Calculated properties

Q: What does r²SCAN+rVV10 give for the reaction Fe(CO)5 → Fe(CO)4* + CO (neutral ligand's displacement) on β-phase Si3N4(0001) with surface group densities of 6.0 nm⁻² (NH2) and 6.0 nm⁻² (NH) (1.50 nm² cell) (remark: not checked against measurements)?
A: The adsorption energy before reaction (negative if bound) is -0.44 eV, the reaction energy (from the separated reactants to the separated products) is 0.57 eV, the reaction energy (from the separated reactants to the separated products, at the best site found) is 0.38 eV, the reaction energy (from the separated reactants to the adsorbed products, before desorption) is 0.49 eV and the desorption energy of the gaseous product is 0.08 eV.

Task: estimate the r2SCAN meta-GGA result for the recoil ejection of F from the surface of fluorinated monoclinic HfO2(-111) surface with 18.3 F atoms per nm² (kick 25° from the outward normal at a random open azimuth to the F atom, which has 1 F-Hf bond to the surface and is outermost, 1.31 nm² cell at 0 K).
Answer: length of its F-Hf bond to the surface (before the kick) 1.88 Å, Bader charge of the kicked F (before the kick) -0.64 e and mean Bader charge of the Hf bonded to it (before the kick) 2.73 e

Task: estimate the rev-vdW-DF2 result for an ordered monolayer of the carboxylic acid C12H22O2 (R-COOH → RCOO* + H*, R = undec-10-enyl, H* on a surface anion) on anatase-type TiO2 with a clean exposed (101) plane (3.45 molecules per nm², 2 per cell) (remark: this kind of calculation missed its lab check; such tilts were far too large).
Answer: mean tilt of the tails from the surface normal 50.5 degrees

Q: What does rev-vdW-DF2 give for an ordered monolayer of the sulfonic acid C4H10O3S (R-SO3H → RSO3* + H*, R = butyl, H* on a surface anion) on pristine RuO2(110) (3.4 molecules per nm², 2 per cell) (remark: r2SCAN+rVV10's magnetism here may be an artefact; without spin, though the layer may be magnetic)?
A: The number of gauche bonds in the tails is 0 per cell, the mean number of bonds to the surface is 1.5 per molecule and the mean bond length from the molecule's O to the surface's Ru is 2.07 Å.

Task: estimate the r2SCAN meta-GGA result for an O atom (bonded to 1 In and 2 Ga; 2.66 Å from the defect) at an O vacancy (charge 0; the missing O was bonded to 3 Ga; nearest metals Ga at 1.5 Å, Ga at 1.7 Å, Ga at 1.9 Å, Ga at 3.6 Å and Ga at 3.6 Å) in amorphous In-Ga-O with In:Ga = 1:5 (remark: not checked against measurements; a learned potential made the glass; with the core hole its sign may differ).
Answer: initial-state O 1s binding-energy shift (relative to its element's mean in the defect-free film) -0.41 eV and initial-state O 1s binding-energy shift (relative to the same atom without the defect) 0.21 eV

Task: estimate the HSE06 at r²SCAN's lattice result for a complex of a substitutional scandium impurity at the silicon site and interstitial fluorine in 4H-SiC (4H polytype, charge +1, Cs symmetry, atom: the defect's F, with 1 C and 1 Sc as neighbours).
Answer: single-atom (Einstein) wavenumber (stiffest axis, with all other atoms held) 799 cm-1

Task: estimate the r2SCAN meta-GGA result for a Ga atom (neighbours O at 1.78, 1.84, 1.88 and 2.09 Å; nearest metal Ga at 3.11 Å; 1.68 Å from the defect) at an O vacancy (charge +2; the missing O was bonded to 3 Ga; nearest metals Ga at 1.7 Å, Ga at 2.4 Å, Ga at 2.7 Å, Ga at 2.9 Å and Ga at 3.2 Å) in amorphous Ga-Zn-O with Ga:Zn = 5:1 (remark: such values missed their lab check; a learned potential made the glass).
Answer: quadrupole coupling C_Q of ⁷¹Ga 32.5 MHz and field-gradient asymmetry η 0.55

Q: What does CCSD(T)//ωB97X-D3(BJ) give for gaseous Mo(MeCp)(NO) (name: (methylcyclopentadienyl)(nitrosyl)molybdenum) (remark: not checked against measurements)?
A: The anion vertical detachment energy is 1.71 eV.